{"formula": "initially bare TiN(100), after 11.2 exchanges per nm² of N for 2 O", "case": "one impact of a neutral 25 eV Ar atom, polar angle 0°, incoming line 1.72 Å from O (0.4 Å above top) and 1.61 Å from O (0.2 Å above top), 0 K substrate, depths below the host's highest atom, negative above it", "xc": "r2SCAN molecular dynamics", "remark": "one trajectory, not a mean", "total kinetic energy of the slab atoms after 1.2 fs [eV]": 0.00, "total kinetic energy of the slab atoms after 7.1 fs [eV]": 0.00, "total kinetic energy of the slab atoms after 13 fs [eV]": 0.01, "total kinetic energy of the slab atoms after 19 fs [eV]": 0.21, "total kinetic energy of the slab atoms after 26.6 fs [eV]": 2.47, "total kinetic energy of the slab atoms after 29.4 fs [eV]": 4.79}
{"formula": "(101) surface of α-cristobalite SiO2 with 4.9 Q³ silanols/nm²", "case": "band of the bend of OH bonded to Si (mixed with the Si-O stretch of OH bonded to Si; motion of the slab's own bonds; the 2nd highest in wavenumber of 3 such; one mode per cell) at the reacting site before the step Hf-O-H* + ZrCl4 → Hf-O-ZrCl3* + HCl (earlier: HfCl4 binds at O-H and loses Cl as HCl, then H2O replaces the grafted group's Cl with OH, releasing HCl (three times)), 1.6 nm² per periodic cell", "xc": "r2SCAN+rVV10", "remark": "not checked against measurements", "IR intensity per cell with the field normal to the surface [km/mol]": 5.4}
{"formula": "hexagonal gallium nitride", "case": "nitrogen self-interstitial next to a scandium substitutional on gallium, charge +1, Cs symmetry, local vibrational mode: the highest of 2, mainly a stretch of N-N", "xc": "r2SCAN", "KE(defect N)/KE(mode)": 0.52, "normalised kinetic energy distribution (KED) weight in the mode for a neighbouring N atom 1.26 Å away from the defect's N": 0.48, "angle between the c axis and the displacement of the defect N atom [degrees]": 75}
{"formula": "pristine Cu(100)", "case": "O atom (bonded to C, and to Cu of the surface) of intact adsorbed HCOOH, adsorbate coverage of 0.99 per nm²", "xc": "r2SCAN ΔSCF on r2SCAN+rVV10 geometries", "O 1s binding energy (referenced to the Fermi level, calibrated to one measured line) [eV]": 532.41}
{"formula": "oxidation of the Si–Ge bond in Si(OH)3-GeH3 (a cluster model of SiGe) by aqueous H2O2 in the presence of NH3", "case": "multi-step oxidation pathway, 3 extra explicit waters, 1 mol L⁻¹ pre-associated etchant", "xc": "PBE0-D3(BJ)/SMD//B3LYP-D4", "remark": "this method missed its lab check; the change with temperature is unreliable; ωB97M-V's barriers for Ge and SiGe are far above those from measured etch rates", "common logarithm of the transition-state theory (TST) rate per bond per second with 1 molar pre-associated etchant at 80 °C": 3.2}
{"formula": "hexagonal lanthana", "case": "antimony substitutional on lanthanum, M_tot = 0 μ_B at q = +2, M_tot = 1 μ_B at q = +1, metastable state at q = +2", "xc": "HISS", "remark": "one charge is never the lowest (negative U)", "generalised configuration coordinate offset ΔQ between the +2 and +1 charge states [amu^½ Å]": 4.48, "maximum atomic displacement between charge states +2 and +1 [Å]": 0.41}
{"formula": "Ru2Al3", "sg": "I4/mmm, #139", "case": "diffusion of interstitial sulfur", "xc": "PBEsol on rescaled r2SCAN geometries", "remark": "not checked against measurements", "classical energy barrier to three-dimensional migration (no ZPE) [eV]": 2.94, "migration energy Em for three-dimensional diffusion including r2SCAN ZPE [eV]": 2.92}
{"formula": "gas-phase dissociative electron attachment e⁻ + La(OH)(OiPr)2 → La(OiPr)2⁻ + OH", "xc": "ωB97M-V//ωB97X-D3(BJ)", "remark": "not checked against measurements", "thermodynamic threshold (T = 0 K) [eV]": 4.53}